DFT results

PBEsol+DMFT gives cubic Ba2TaNbO6 (space group #225) a largest lasting moment of a d shell in the paramagnet of 0.376 μB and a largest instantaneous moment of a d shell of 1.585 μB.

r2SCAN+D3(BJ)-ATM gives monoclinic ScIn3S6 (space group #11) a volume of 20.7 Å³/atom.

PET-MAD-S 1.6 (machine-learned potential) gives a (110)-oriented surface of tetragonal ordered Ta2W2.5Mo0.5 (space group #123) (thickness t = 9.0 Å) a surface energy of 3.08 J/m2.

r2SCAN predicts that a neutral Te interstitial in SrPbTeO6 (space group P312) (27-atom cell, from the pure elements) has a formation energy of 2.20 eV.

OFR2 predicts that tetragonal TaPd (space group #123) (remark: doubtful: it includes the strain energy of another functional's geometry) has a formation energy of -0.29 eV/atom.

HSE06 predicts that In-site Mg (Mg_In) (site 1 of 3) in monoclinic In3Ga3B2As8 (space group #6) (substituted fraction x = 1/6) (remark: doubtful: it includes the strain energy of another functional's geometry) has a substitution energy of -0.04 eV.

vdW-DF-cx predicts that trigonal Ba3YFe2O9 (space group #164) has a density of states within about 0.4 eV of the Fermi level of 0.335 states/eV per atom, a spin polarisation near the Fermi level of -25.61 % and a largest spin moment on one atom of 2.319 μB.

PBEsol gives a (010)-oriented surface of monoclinic Ga6PAs5 (space group #8) (thickness t = 6.0 Å) an electron affinity of 4.90 eV.